First-principles data

compound & symmetry & case & method & remark & ionization potential [eV] \\
\hline
SrBiSe2F & - & Si substituting for Bi in a sheet, 1 in 4 & r2SCAN meta-GGA & doubtful & 4.69 \\
Cl6MgMnRb & C2 & (100) facet, 9.8-Å-thick slab & GGA-PBEsol & - & 6.50 \\
BeS5Zn4 & I-4m2 & (100) facet, 5.6-Å-thick slab & mBEEF & - & 6.43 \\
PdSe4Sn & C2/m & 2D sheet, layer count 2 & DFT-LDA & - & 5.74 \\
Lu2MgO6Ti & P2_1/c & (010) facet, 5.5-Å-thick slab & r2SCAN meta-GGA & - & 6.04 \\
Cl2Cs2F4Se & I4/m & (101) facet, 17.4-Å-thick slab & GGA-PBEsol & - & 6.04 \\
CeS2 & P4/nmm & (100) facet, 8.0-Å-thick slab & GGA-PBEsol & - & 6.36 \\
CdSbTl & - & thin (010)-oriented layer, thickness ≈ 10 Å, Na substituted for the outermost Tl & HSE06 hybrid DFT & - & 4.26 \\
B2O6U & - & v_{O}^× center (next to 1 U) in a sheet, supercell of 27 atoms & LDA+U & doubtful & 7.06 \\
MgPb2Se3 & P-3m1 & (10-10) facet, 7.2-Å-thick slab & HSE06 hybrid DFT & - & 5.18 \\
MgTl2Cl4 & C2/m & (100) surface, 11.6 Å film & HISS & - & 7.35 \\
Al2In3N2P3 & Imm2 & (010) facet, 5.8-Å-thick slab & r2SCAN+rVV10 & - & 4.91 \\
AlBInP3 & P3m1 & (11-20) facet, 5.6-Å-thick slab & HSE06 hybrid DFT & - & 5.28 \\
AlGaIn3Sb5 & Imm2 & (100) facet, 4.5-Å-thick slab & DFT-LDA & - & 4.90 \\
AsRuSe & P2_1 & (100) facet, 11.2-Å-thick slab & mTASK & - & 4.89 \\
BMg3N3 & P4/mmm & (110) facet, 4.4-Å-thick slab & GGA-PBEsol & - & 4.22 \\
Bi3SbTe6 & P2_1/m & (010) facet, 8.6-Å-thick slab & HISS & - & 5.39 \\
CsP2RbZn2 & P-3m1 & (11-20) facet, 8.1-Å-thick slab & HSE06 hybrid DFT & - & 3.68 \\
CsRb3Au4 & R-3m & (11-20) surface, 11.5 Å film & HISS & - & 3.63 \\
Mg5STe4 & I-4m2 & (100) facet, 6.7-Å-thick slab & HSEsol & doubtful: the cells may differ in a second way, such as a distortion that only some of them made, so their differences needn't come from the stated change & 6.05 \\
BiGeLiTe3 & P3m1 & (11-20) facet, 6.4-Å-thick slab & HSE06 hybrid DFT & - & 5.06 \\
SSe2Sr3 & Immm & (010) facet, 12.3-Å-thick slab & GGA-PBEsol & - & 4.51 \\
NdP5 & P2_1/m & (001) facet, 5.2-Å-thick slab & r2SCAN meta-GGA & - & 4.56 \\
ScTlGeCl6 & P312 & (11-20) surface, 6.7 Å film & GGA-PBEsol & - & 6.92 \\